Calculated properties

a 4-atom Rh cluster on TiN(111), with a full layer of NH in the places of the next N, lowest form found, unreacted with the surface | r2SCAN+rVV10 (remark: this method missed its lab check; rests on an intact structure that is metastable against reacting with the surface; an idealized termination) | E<sub>b</sub>/n relative to isolated adatoms (positive = attractive): 0.80 eV | energy to remove one atom from the cluster as an isolated adatom: 1.77 eV | E/atom above the bulk metal: 2.71 eV | cohesive energy per atom of the adsorbed cluster, including its bonding to the surface, vs. free atoms (positive = bound): 3.07 eV | ΔE of fission into supported clusters of size 2 and 2: 2.66 eV